{"formula": "bilayer of GaSe-type Ga2SSe (Se-Ga-Ga-S from the bottom) on GaSe-type Ga2SSe (S-Ga-Ga-Se from the bottom) with its upper layer shifted 1/6 of the cell's long diagonal from AbbA AbbA stacking", "case": "sites lettered from the bottom, anions in capitals, AbbA BccB is at 1/3", "xc": "r²SCAN+rVV10", "remark": "not checked against measurements", "relative energy with respect to AbbA BccB stacking [meV per unit cell]": 37.25, "interlayer spacing d (between the facing atomic planes) [Å]": 3.684, "dipole potential step (upper vacuum relative to lower vacuum) [mV]": -2.5}